Computed values

According to LC-ωPBE-D3(BJ)/SMD//B3LYP-D4, the breaking of the Si-N bond in a cluster model of SiCN, Si(CH3)(NH2)2-NHSiH3, by H3PO4 with H3O⁺ participation in the aqueous phase (3 additional explicit water molecules, 1 M preassociated etchant, associative pathway) (remark: this method missed its lab check) has a Gibbs free energy of the product complex relative to the separated reactants at 25 °C of -89.2 kJ mol⁻¹.